Q: What does DFT-LDA give for beta-RbSiH3 (remark: doubtful: it includes the strain energy of another functional's geometry)?
A: The formation enthalpy is -0.24 eV/atom.

Task: estimate the GGA-PBEsol result for the (110) facet of CaZn2Al2 (P4/nmm) (t_film = 8.3 Å).
Answer: work function Φ 3.90 eV

Q: What does HSE give for Ca3SiO4Br2 (P-1) (remark: doubtful: it includes the strain energy of another functional's geometry)?
A: The formation enthalpy is -2.91 eV/atom.

Task: estimate the r²SCAN+SOC result for the (001) facet of TiAu2Zn2 (Cmcm) (t_film = 8.6 Å).
Answer: specific surface energy 1.33 J/m²

Task: estimate the r²SCAN result for Hf3Cr2N5 (I4/mmm).
Answer: volume per atom 10.9 Å³ per atom

Q: What does r²SCAN give for neutral Au on the Sn site (Au_Sn) (site 1 of 3) in Ba2Au3Sn4As (P-4m2) (30-atom supercell)?
A: The density of states within about 0.4 eV of the Fermi energy is 0.419 states/eV per atom.

Task: estimate the SCAN+rVV10 result for neutral Te on the Se site (Te_Se) in Cd6S2Se3Te (P31m) (36-atom supercell).
Answer: calculated max. energy gap near E_F 1.097 eV and calculated HOMO-LUMO energy gap ΔE_HL 1.097 eV

Q: What does EAM (force field) give for TaW5Au2 (P-4m2)?
A: The volume per atom is 17.3 Å³ per atom.

Task: estimate the PBEsol+DMFT result for Ir2Co3 (I4/mmm).
Answer: max. long-lived d moment (PM state) 1.100 μ_B and largest instantaneous d-shell magnetic moment 1.703 μ_B

Q: What does GGA-PBEsol give for ZnGa2Se2S2 (P-42m)?
A: The volume per atom is 21.8 Å³ per atom.

Task: estimate the PET-OMAD-S (machine-learned potential) result for a neutral Pd vacancy (V_Pd) (site 3 of 7) in Pd13Ag3 (Amm2) (Pd-rich limit, 32-atom supercell).
Answer: energy of formation 1.53 eV

Task: estimate the HSE result for a neutral N interstitial in PtAgBi2O6 (R3) (30-atom cell).
Answer: density of states within about 0.4 eV of the Fermi energy 0.210 states/eV per atom

Task: estimate the r²SCAN result for a neutral Ag vacancy (V_Ag) (site 1 of 2) in Ag2ZnAsS4 (I-4) (relative to the pure elements, supercell of 32 atoms).
Answer: energy of formation 0.21 eV

Task: estimate the PET-OMat-S (machine-learned potential) result for CoAuSn6 (R-3).
Answer: elastic modulus C44 23.01 GPa, ν (Hill average) 0.372, v_L (polycrystal) 3.089 km/s, aggregate shear-wave velocity V_S 1.396 km/s and θ_D from the mean sound velocity 160.7 K

Q: What does PET-OMat-S (machine-learned potential) give for TiZr2Ga2 (P4/mbm)?
A: The G_H is 62.95 GPa, the Hill-averaged Young's modulus is 158.7 GPa, the elastic modulus C11 is 179.3 GPa, the elastic modulus C12 is 60.97 GPa, the elastic modulus C13 is 89.85 GPa and the elastic modulus C33 is 153.2 GPa.

Task: estimate the r²SCAN result for the (110) surface of Hf2ZrNi (P4/mmm) (11.2 Å film).
Answer: specific surface energy 1.72 J/m²